Crystal	Symmetry	Case	Theory	Remark	Result	experiment
InTi₂C	P6₃/mmc	+3.6% (10-10) biaxial strain	r2SCAN	-	electron-phonon coupling constant λ 0.149; electron MFP at room temperature 15.33 nm	-
PdRhAs	F-43m	same cell size and shape as RhNiAs	PBEsol	-	electron-phonon coupling constant λ 0.296; electron MFP at room temperature 17.17 nm	-
Cu₂PdTi	Pmmn	-	r2SCAN	-	electron-phonon coupling constant λ 0.352; electron MFP at room temperature 5.545 nm	-
Sn₂Ag	C2/m	-	PBEsol	-	electron-phonon coupling constant λ 0.861; electron MFP at room temperature 5.923 nm	-
Ir (iridium)	-	-	PBEsol	-	electron-phonon coupling constant λ 0.392; electron MFP at room temperature 9.290 nm	electron–phonon coupling constant 0.34 (by McMillan's formula)
Ru2PtAl3	P4/mmm	-	r2SCAN	doubtful	electron-phonon coupling constant λ 0.209	-
Ir₇Ru	Fm-3m	-	r2SCAN	-	electron-phonon coupling constant λ 0.436; electron MFP at room temperature 7.770 nm	-
NiTiSi₄	P4/mmm	+1.6% (100) biaxial strain	PBEsol	-	electron-phonon coupling constant λ 0.260; electron MFP at room temperature 10.70 nm	-
LiAl3	Cmmm	on the lattice of ZnAl3	PBEsol	-	electron-phonon coupling constant λ 0.477; electron MFP at room temperature 13.96 nm	-
W (tungsten)	-	uniaxial [110] strain of +2.25%	r2SCAN	-	electron-phonon coupling constant λ 0.261; electron MFP at room temperature 18.77 nm	unstrained W (bcc, Im-3m): electron–phonon coupling constant 0.25
ScZr3	Pmm2	on the lattice of YZr3	r2SCAN	-	electron-phonon coupling constant λ 0.438; electron MFP at room temperature 3.596 nm	-
Lu3GaN	Pm-3m	on the lattice of Sc3GaN	r2SCAN	-	electron-phonon coupling constant λ 0.248; electron MFP at room temperature 10.08 nm	-
ZrTi3C2	Pm	-	PBEsol	-	electron-phonon coupling constant λ 0.307; electron MFP at room temperature 5.610 nm	-
GaCa₃N	Pm-3m	-	r2SCAN	doubtful: two programs disagree under PBEsol	electron-phonon coupling constant λ 0.352	-
monoclinic tungsten diphosphide	-	-	PBEsol	-	electron-phonon coupling constant λ 0.330; electron MFP at room temperature 6.264 nm	-
Mg2RuIn	Imm2	-	r2SCAN	-	electron-phonon coupling constant λ 0.321; electron MFP at room temperature 7.971 nm	-
Ca2Pd2In	Immm	-	r2SCAN	-	electron-phonon coupling constant λ 0.325; electron MFP at room temperature 9.608 nm	-
Ni₄LaGe	Cmmm	-	r2SCAN	-	electron-phonon coupling constant λ 0.379; electron MFP at room temperature 4.621 nm	-
Ir₂RuW	Ama2	-	r2SCAN	-	electron-phonon coupling constant λ 0.265; electron MFP at room temperature 13.51 nm	-
NiTe (nickel(II) telluride)	Cmcm	-	PBEsol	-	electron-phonon coupling constant λ 0.271; electron MFP at room temperature 9.806 nm	-
Cu₂W₂NbTa₃	Pmm2	-	r2SCAN	-	electron-phonon coupling constant λ 0.772; electron MFP at room temperature 3.459 nm	-
SrAu2MgGe	Imm2	-	r2SCAN	-	electron-phonon coupling constant λ 0.570; electron MFP at room temperature 5.495 nm	-
Si₂GeSn	Cm	-	r2SCAN	-	electron-phonon coupling constant λ 0.696; electron MFP at room temperature 7.774 nm	-
PdAg	Pmma	-	PBEsol	-	electron-phonon coupling constant λ 0.108; electron MFP at room temperature 36.67 nm	-
cubic perovskite NbBaO₃	Pm-3m	-	r2SCAN	-	electron-phonon coupling constant λ 0.216; electron MFP at room temperature 15.45 nm	-
Ba2SrSc	F-43m	-	r2SCAN	-	electron-phonon coupling constant λ 0.328; electron MFP at room temperature 3.982 nm	-
Nb2CN	Amm2	-	PBEsol	-	electron-phonon coupling constant λ 0.626; electron MFP at room temperature 3.456 nm	-
Al₂CuCo	Fm-3m	-	r2SCAN	-	electron-phonon coupling constant λ 0.353; electron MFP at room temperature 10.81 nm	-
Mo₂Nb	Cmmm	-	r2SCAN	-	electron-phonon coupling constant λ 0.274; electron MFP at room temperature 16.97 nm	-
Al₃Ag	C2/c	-	PBEsol	-	electron-phonon coupling constant λ 0.467; electron MFP at room temperature 11.35 nm	-
beta-divanadium hydride	C2/m	-	PBEsol	-	electron-phonon coupling constant λ 0.600; electron MFP at room temperature 4.070 nm	-
AlAg₄	C2/m	same cell size and shape as Ag₄In	PBEsol	-	electron-phonon coupling constant λ 0.394; electron MFP at room temperature 13.93 nm	-